| formula | theory | remark | density [g/cm³] | elastic modulus (E) [GPa] | mean cationic coordination number ⟨CN⟩ | bond length averaged over all bonds [Å] | energy of formation [eV per atom] |
|---|---|---|---|---|---|---|---|
| Hf18.1Al9.8La9.8O55.4N6.8 glass | r2SCAN+rVV10 | a learned potential made the glass | 7.154 | 120 | 5.77 | 2.170 | -3.37 |